Computed values

Q: What does PBEsol give for Hg4S2SeTe [Cm] (remark: doubtful)?
A: The mean nearest-neighbour (NN) spacing is 2.592 Å, the a is 15.93 Å and the lattice constant c is 7.431 Å.

Task: estimate the SevenNet-l3i5 (machine-learned potential) result for Al2BP3 [P3m1].
Answer: V/N 17.5 Å3/atom